Computed values

| Compound | Symmetry | Functional | DOS within ~0.4 eV of EF [states/eV per atom] |
|---|---|---|---|
| ordered Ba0.25Sr0.25Ca0.5NbO3 | I4mm | LDA | 0.252 |